Computed values

Calculations on PtGe$_2$ (space group Pnnm) with WC yield a DOS within ~0.4 eV of E$_F$ of 0.371 states/eV per atom.

With optB88-vdW, we obtain for Zn (space group R-3m) a DOS within ~0.4 eV of E$_F$ of 0.255 states/eV per atom.

With PBEsol, we obtain for neutral antisite Ti on the Ga sublattice in Ti$_2$GaC (space group R-3m) (28-atom cell) a DOS within ~0.4 eV of E$_F$ of 0.569 states/eV per atom.

With BEEF-vdW, we obtain for Ba substituting for La in SrLaRu$_2$Ge$_2$ (space group P4mm) (1 in 4) a DOS within ~0.4 eV of E$_F$ of 0.623 states/eV per atom.

Calculations on VSiGe (space group P3$_2$12) with LDA yield a DOS within ~0.4 eV of E$_F$ of 0.494 states/eV per atom.

With r²SCAN+D3(BJ), we obtain for dhcp Al (space group P6$_3$/mmc) a DOS within ~0.4 eV of E$_F$ of 0.363 states/eV per atom.

Calculations on Ti$_2$V$_2$C$_3$ (space group C2/m) with r²SCAN yield a DOS within ~0.4 eV of E$_F$ of 0.410 states/eV per atom.

With vdW-DF3-opt2, we obtain for C substituting for N in V$_3$Ga$_2$N (space group P4$_1$32) (25% C) a DOS within ~0.4 eV of E$_F$ of 0.622 states/eV per atom.